Calculated properties

compound; case; method; remark; absolute vacuum-level difference between the two surfaces [eV]; ionization potential change ΔI compared with the bare slab (bulk valence band top to vacuum level, both faces averaged) [eV]
(10-10)-cut slab of B4 (wurtzite, P63mc) GaN with 6 cationic layers and vacuum on both sides; 2×1 slab model with a 33 Å² cross section, 3 H2O added to each of its two faces; r²SCAN+rVV10; "not checked against measurements; some molecules are loosely bound and turn easily; sensitive to the arrangement of H"; 0.00; 0.28